Computed values

We ran RPBE-D3(0) on r²SCAN+rVV10 geometries on a single O atom on a freestanding 1H-WSe₂ monolayer with one Se vacancy in the top surface (remark: r2SCAN+rVV10 missed the one such barrier measured; the highest hop lies on one face, not in the crossing; partly strain, at r2SCAN+rVV10's lattice constant) and found that its energy relative to the free atom (at the transition state for passing through) is -1.04 eV, its energy relative to ½ O2 (at the transition state for passing through) is 1.84 eV and its energy relative to an adatom on the pristine sheet (at the transition state for passing through) is 1.45 eV.
We ran HSE06+rVV10 on r²SCAN+rVV10 geometries on single Ca atom on S-deficient freestanding monolayer GaS, one S atom removed from the top surface (remark: the same calculation in r2SCAN+rVV10 missed its lab check) and found that its energy relative to the free atom (at the transition state for passing through) is -0.71 eV and its energy relative to an adatom on the pristine sheet (at the transition state for passing through) is 0.80 eV.